WSrN3 (P1) | Boltzmann equation in r2SCAN+rVV10 | fractional contribution of intermode tunnelling to κ_ph at T = 300 K from the phonon Boltzmann equation in r2SCAN: 2.09 % | anisotropy factor κ_lat(max)/κ_lat(min) at T = 300 K from the BTE with the r2SCAN meta-GGA: 2.08 | lattice thermal conductivity along the least conductive direction at 300 K (BTE, r2SCAN): 4.75 W/m·K | average frequency-normalised phonon linewidth at 300 K (Boltzmann transport, r2SCAN): 1.35 % | r2SCAN BTE lattice thermal conductivity at 300 K, averaged over x, y and z: 7.16 W/m·K | mean phonon thermal conductivity κ_ph at 300 K and 20 nm grain size calculated using r2SCAN with van der Waals corrections: 3 W/m·K
SnRb (I41/acd) | Boltzmann equation in r2SCAN | fractional contribution of intermode tunnelling to κ_ph at T = 300 K from the phonon Boltzmann equation in r2SCAN: 33.80 % | anisotropy factor κ_lat(max)/κ_lat(min) at T = 300 K from the BTE with the r2SCAN meta-GGA: 1.04 | lattice thermal conductivity along the least conductive direction at 300 K (BTE, r2SCAN): 0.28 W/m·K | average frequency-normalised phonon linewidth at 300 K (Boltzmann transport, r2SCAN): 4.45 % | r2SCAN BTE lattice thermal conductivity at 300 K, averaged over x, y and z: 0.28 W/m·K
Sn2Cd2AsP3 (C2) | Boltzmann equation in r2SCAN+rVV10 | fractional contribution of intermode tunnelling to κ_ph at T = 300 K from the phonon Boltzmann equation in r2SCAN: 0.00 % | anisotropy factor κ_lat(max)/κ_lat(min) at T = 300 K from the BTE with the r2SCAN meta-GGA: 1.15 | lattice thermal conductivity along the least conductive direction at 300 K (BTE, r2SCAN): 11.12 W/m·K | average frequency-normalised phonon linewidth at 300 K (Boltzmann transport, r2SCAN): 0.90 % | isotropically averaged lattice contribution to the thermal conductivity at 300 K (vdW-corrected r2SCAN): 12.0 W/m·K
ZnCu2GeSe2S2 (C2) | Boltzmann equation in r2SCAN | fractional contribution of intermode tunnelling to κ_ph at T = 300 K from the phonon Boltzmann equation in r2SCAN: 1.53 % | r2SCAN anisotropy ratio (max/min) of the lattice thermal conductivity κ_L at 300 K: 1.03 | minimum over directions of the r2SCAN lattice thermal conductivity (LTC) at 300 K: 6.40 W/m·K | average frequency-normalised phonon broadening at 300 K at the r2SCAN level: 2.3 % | r2SCAN BTE lattice thermal conductivity at 300 K, averaged over x, y and z: 6.47 W/m·K
AlBa3P3 (Cmce) | Boltzmann equation in r2SCAN | fractional contribution of intermode tunnelling to κ_ph at T = 300 K from the phonon Boltzmann equation in r2SCAN: 12.64 % | anisotropy factor κ_lat(max)/κ_lat(min) at T = 300 K from the BTE with the r2SCAN meta-GGA: 1.19 | lattice thermal conductivity along the least conductive direction at 300 K (BTE, r2SCAN): 1.30 W/m·K | average frequency-normalised phonon linewidth at 300 K (Boltzmann transport, r2SCAN): 2.75 % | r2SCAN BTE lattice thermal conductivity at 300 K, averaged over x, y and z: 1.43 W/m·K
RaGe6N8 (Imm2) | Boltzmann equation in r2SCAN | fractional contribution of intermode tunnelling to κ_ph at T = 300 K from the phonon Boltzmann equation in r2SCAN: 2.31 % | average frequency-normalised phonon linewidth at 300 K (Boltzmann transport, r2SCAN): 0.78 % | r2SCAN direction-averaged lattice thermal conductivity κ_L at 300 K: 10.6 W/m·K
Sn4Al2O11 (P-1) | Boltzmann equation in r2SCAN+rVV10 | fractional contribution of intermode tunnelling to κ_ph at T = 300 K from the phonon Boltzmann equation in r2SCAN: 2.00 % | anisotropy factor κ_lat(max)/κ_lat(min) at T = 300 K from the BTE with the r2SCAN meta-GGA: 1.51 | lattice thermal conductivity along the least conductive direction at 300 K (BTE, r2SCAN): 10.96 W/m·K | average frequency-normalised phonon linewidth at 300 K (Boltzmann transport, r2SCAN): 0.90 % | isotropically averaged lattice contribution to the thermal conductivity at 300 K (vdW-corrected r2SCAN): 14.17 W/m·K
TiSi2O6 (P42/mnm) | Boltzmann equation in r2SCAN | fractional contribution of intermode tunnelling to κ_ph at T = 300 K from the phonon Boltzmann equation in r2SCAN: 6.23 % | anisotropy factor κ_lat(max)/κ_lat(min) at T = 300 K from the BTE with the r2SCAN meta-GGA: 1.20 | minimum over directions of the r2SCAN lattice thermal conductivity (LTC) at 300 K: 14.1 W/m·K | average frequency-normalised phonon linewidth at 300 K (Boltzmann transport, r2SCAN): 1.72 % | r2SCAN BTE lattice thermal conductivity at 300 K, averaged over x, y and z: 14.97 W/m·K
BiCu3Se4 (I-42m) | Boltzmann equation in r2SCAN+rVV10 | fractional contribution of intermode tunnelling to κ_ph at T = 300 K from the phonon Boltzmann equation in r2SCAN: 5.00 % | average frequency-normalised phonon linewidth at 300 K (Boltzmann transport, r2SCAN): 2.70 %
triclinic bismuth niobate | Boltzmann equation in r2SCAN | fractional contribution of intermode tunnelling to κ_ph at T = 300 K from the phonon Boltzmann equation in r2SCAN: 32.81 % | anisotropy factor κ_lat(max)/κ_lat(min) at T = 300 K from the BTE with the r2SCAN meta-GGA: 1.22 | lattice thermal conductivity along the least conductive direction at 300 K (BTE, r2SCAN): 1.69 W/m·K | average frequency-normalised phonon linewidth at 300 K (Boltzmann transport, r2SCAN): 4.24 % | r2SCAN direction-averaged lattice thermal conductivity κ_L at 300 K: 1.87 W/m·K
AlBa3As3 (Cmce) | Boltzmann equation in r2SCAN | fractional contribution of intermode tunnelling to κ_ph at T = 300 K from the phonon Boltzmann equation in r2SCAN: 15.49 % | anisotropy factor κ_lat(max)/κ_lat(min) at T = 300 K from the BTE with the r2SCAN meta-GGA: 1.11 | lattice thermal conductivity along the least conductive direction at 300 K (BTE, r2SCAN): 0.98 W/m·K | average frequency-normalised phonon linewidth at 300 K (Boltzmann transport, r2SCAN): 2.38 % | r2SCAN direction-averaged lattice thermal conductivity κ_L at 300 K: 1.04 W/m·K
SnIn5Sb3Te (P1) | Boltzmann equation in r2SCAN | fractional contribution of intermode tunnelling to κ_ph at T = 300 K from the phonon Boltzmann equation in r2SCAN: 1.67 % | average frequency-normalised phonon linewidth at 300 K (Boltzmann transport, r2SCAN): 1.29 %